5-layer stack of BN in Ab Ca Ac Ba Ab stacking, stacking sequence read from the bottom up, capital letters denote anions
functional: rev-vdW-DF2
remark: not checked against measurements
valence band maximum with respect to the top-surface vacuum level: -6.040 eV
energy of the conduction band bottom with the top-side vacuum level set to zero: -1.931 eV

the reaction cyclo[CH2CH2CH2CH2CH2CH]* → cyclo[CH2CH2CH2CH2CHCH]* + H* on Si-terminated TiSi(210) (axes b < c < a)
functional: r2SCAN+rVV10//rev-vdW-DF2
remark: the same calculation in rev-vdW-DF2 missed its lab check
activation energy (Ea) relative to the adsorbed reactant state: 0.89 eV

isolated neutral P–Pd atom pair, screened-to-unscreened ratio of the internuclear potential, for the lowest state found
functional: scalar-relativistic r2SCAN
remark: not checked against measurements
screening function Φ(R = 0.25 Å): 0.188
screening function Φ(R = 0.3 Å): 0.149
screening function Φ(R = 0.35 Å): 0.121
screening function Φ(R = 0.4 Å): 0.0977
screening function Φ(R = 0.45 Å): 0.0785
screening function Φ(R = 0.5 Å): 0.0640

breaking of the Nb-O bond in a cluster model of Nb2O5, NbO(OH)2-ONbO(OH)2, by aqueous H2O2 along a pathway that preserves the latter's O-O bond, with 3 extra explicit water molecules and 1 M etchant, route where the new group first attaches to the metal
functional: ωB97M-V/SMD//B3LYP-D4
remark: this method missed its lab check; includes the metal's uptake of water; the metal may hold too few waters; forms with a further bridge, which can be much lower, were left out
electronic energy of the third intermediate relative to the separated reactants (with the bond whole and a new group other than water on the metal): -93.2 kJ/mol
electronic energy of the product complex relative to the isolated reactants: -94.8 kJ mol⁻¹

lone Ag adatom on H/Si(111) with every first-layer Si atom bearing one H
functional: GGA-PBEsol
remark: the same calculation in r2SCAN+rVV10 missed its lab check on metal adatoms
adsorption energy relative to the free atom (negative = bound): -0.930 eV

amorphous In-Ga-Zn oxide (In:Ga:Zn = 1:3:6), O atom (bonded to 2 In and 1 Zn; 3.62 Å from the defect) at interstitial H (charge +1; as a hydroxyl; nearest metals Ga at 2.4 Å, Zn at 2.4 Å, Zn at 2.6 Å, Ga at 3.2 Å and Zn at 3.4 Å)
functional: r²SCAN
remark: such values missed their lab check; a learned potential made the glass
¹⁷O quadrupolar coupling constant C_Q: 5.98 MHz
η (EFG): 0.49

rutile titanium dioxide, F interstitial (F_i)
functional: r²SCAN
d_min(F–Ti), q = -1: 2.12 Å

Pca2₁ Hf0.5Zr0.5O2 with 6.25% Gd on cation sites, compensated by vacancies on 1.56% of O sites, (111) growth plane, +2% biaxial strain, disorder represented by a single quasi-random Hf15Zr15Gd2O63 supercell
functional: r2SCAN+rVV10
density ρ: 8.029 g cm⁻³
ω_eff of the polar phonons: 274 1/cm

bare Ru(0001), reaction Hf(MeCp)2Me(OMe) → Hf(MeCp)2(OMe)* + Me* (Hf(MeCp)2Me(OMe) = methoxo(methyl)bis(methylcyclopentadienyl)hafnium) at a full inhibitor layer of (dimethylamino)trimethylsilane (bound by SiMe3(NMe2) → SiC5H14N* + ½ H2; 1.9 per nm²), 1.57 nm² cell, gas at 10 Pa
functional: transition-state theory on optB88-vdW//r2SCAN+rVV10
remark: not checked against measurements; a product has no bond to the surface, and might desorb; from a constrained structure, not a true saddle; the inhibitors move aside, over an unknown barrier; the product can fall back, so it assumes a further step that takes 1 s; the top may be a constrained point on the way into the layer; with estimated vibrations
log10 of the net rate per site in s⁻¹ at 150 °C, for this reaction in the absence of competing ones: -17.6
log10 of the net rate per site in s⁻¹ at 250 °C, for this reaction in the absence of competing ones: -17.7
log10 of the net rate per site in s⁻¹ at 350 °C, for this reaction in the absence of competing ones: -17.7

an adlayer of NbCp on Si-terminated NbSi2(10-12), 1.53 nm² cell
functional: r2SCAN+rVV10//rev-vdW-DF2
remark: not checked against measurements; the surface itself rearranges; may be too high, as it was run without spin; may be far too high, as forms that rebuild the surface were set aside
mean formation energy per adsorbate at 3.3 per nm², against Nb(s), CH4(g) and H2(g): 4.34 eV
mean formation energy per adsorbate at 3.9 per nm², against Nb(s), CH4(g) and H2(g): 4.60 eV

Mo(NtBu)2(NMe2)2 adsorbed on β-Si3N4(0001) with 6.0 NH2 and 6.0 NH per nm², coverage 0.67 per nm², intact
functional: r2SCAN+rVV10
total Bader charge summed over the adsorbate atoms, net of nuclear charge: 0.01 e
adsorption-induced vacuum level shift: -0.21 eV

the reaction Co(CH2CHCH2)(CO)3* + H* → Co(CO)3* + CH3CHCH2* on Si-terminated CoSi2(111)
functional: harmonic transition-state theory on RPBE//rev-vdW-DF2
remark: the path may rise further; a lower path, on which other bonds change too, may exist; only an estimate, as no saddle converged
log10 of the backward rate constant in site⁻¹ s⁻¹ at 300 °C and unit coverages: -6.0

dissociative electron ionisation of an isolated CFClBrI molecule giving neutral CFBrI, Cl⁺ and 2 outgoing electrons
functional: PBE0-D3(BJ)//ωB97X-D3(BJ)
Eth (thermochemical, 0 K): 16.03 eV

clean W(110), reaction nPrCOOH → C4H7O2* + H* (by C-H scission; nPrCOOH = butanoic acid), 1.13 nm² supercell, gas pressure 10 Pa
functional: transition-state theory on r2SCAN+rVV10
remark: this method missed its lab check on sticking probabilities; assumes that the H is carried off; the adsorbed molecule has a nearly broken bond
log10 of the net rate per site in s⁻¹ at 150 °C, for this reaction in the absence of competing ones: 4.4
log10 of the net rate per site in s⁻¹ at 250 °C, for this reaction in the absence of competing ones: 4.4
log10 of the net rate per site in s⁻¹ at 350 °C, for this reaction in the absence of competing ones: 4.4
log10 of the net rate per site in s⁻¹ at 450 °C, for this reaction in the absence of competing ones: 4.3

InGaZnO4 in a low-density amorphous state at 5.24 g/cm³, O atom (bonded to 3 In and 1 Ga; 3.43 Å from the defect) at interstitial H (charge -1; as a hydroxyl; nearest metals In at 2.5 Å, In at 2.7 Å, Zn at 2.8 Å, In at 2.8 Å and In at 3.1 Å)
functional: HSE06 on r2SCAN geometries
remark: such values missed their lab check; a learned potential made the glass; metals trap two of the electrons, and in HSE06 such forms are almost never as stable as charge +1; includes a lasting rearrangement of the glass
¹⁷O quadrupolar coupling constant C_Q: -2.86 MHz

4H-silicon carbide, As–O complex (As_Si–O_i), 4H polytype, charge 0, spin 1/2, on the quasi-cubic site of Si, about C1 symmetry, nucleus: Si with 1 O at 1.63 Å and 3 C at 1.85 to 1.87 Å, with the most spin
functional: r2SCAN on HSE06 geometries
remark: this charge is never the stable one; probably depends on the cell's size
Voronoi spin population of the atom: 0.199 electrons

clean Mo(110), intact adsorbed EtCOOH, 0.89 nm⁻² coverage
functional: r2SCAN on r2SCAN+rVV10 geometries
adsorbate-modified work function: 3.92 eV

3C-SiC (F-43m) with As on 6.25% of the C sites (3.0×10²¹ cm⁻³), periodic array of neutral dopants, at the undoped r2SCAN lattice, no spin-orbit coupling
functional: r²SCAN
remark: not checked against measurements
rms electron–defect scattering matrix element of the dopant multiplied by supercell volume Ω, for q = 1.44 Å⁻¹ at 0.00 eV from the conduction band edge: 94 eV Å³

Ni2Al3 in P-3m1, vacancy on the Al sublattice (V_Al)
functional: RPBE
remark: the same calculation in r2SCAN missed its lab check on diffusion in compounds
basal-plane migration energy: 0.62 eV
basal-plane diffusion activation energy Q, E_f + Em, stoichiometric composition at 300 °C: 3.21 eV
basal-plane migration barrier relative to the lowest metastable state on the path: 0.53 eV
Em along c: 0.91 eV
defect formation energy plus migration barrier along the c axis, stoichiometric crystal at 300 °C: 3.50 eV

electron-impact cracking of CHF2I gas to CF2I⁺ + H + 2e⁻
functional: PBE0-D3(BJ)//ωB97X-D3(BJ)
Eth (thermochemical, 0 K): 12.14 eV

the gas-phase ion-pair formation e⁻ + HfCl3(OH) → HfCl3⁺ + OH⁻ + e⁻
functional: r2SCAN-D4//ωB97X-D3(BJ)
remark: not checked against measurements
Eth (thermochemical, 0 K): 11.84 eV

amorphous ternary oxide containing indium and gallium in a mole ratio of 1 to 5, O atom (bonded to 3 Ga at 1.83 to 1.93 Å), quenched sample no. 1, free of defects
functional: HSE06 on r2SCAN geometries
remark: such values missed their lab check; a learned potential made the glass
¹⁷O quadrupolar coupling constant C_Q: 4.67 MHz

c-indium oxide, Li dopant on an In site (Li_In), In site type: 6 × O at mean 2.19 Å, spin polarization 1 μB at q = +1 and 0 μB at q = 0
functional: HSE
remark: the same atoms are lower as another defect; the carrier changes its orbital on the way; the host also self-traps holes; from an extrapolated curve; such barriers missed their lab check, and real ones can be far lower
classical activation energy for hole capture at charge 0, from the CC diagram: 0.04 eV

bare, unpassivated (-111) surface of the monoclinic polymorph of HfO2, N atom (bonded to 3 H, and to Hf of the surface; donating an H bond to O) of intact adsorbed NH3, 0.76 nm⁻² coverage
functional: r2SCAN on r2SCAN+rVV10 geometries
ground-state partial charge on N from Bader analysis: -1.28 e
atoms-in-molecules (AIM) charge on N with the core vacancy present and its charge counted: -1.31 e
adsorbate Bader electron gain in the core-hole state (overstates charge transfer): 0.17